Simulation summary

Task: estimate the PBEsol result for an ultrathin sheet of Br6 Cd1 V2.
Answer: E_vac − E_CBM 3.6 eV

Q: What does r²SCAN+D3(BJ) give for an ultrathin sheet of orthorhombic S1 Se1 W1 in Pnma (1 layer thick)?
A: The E_vac − E_CBM is 3.7 eV.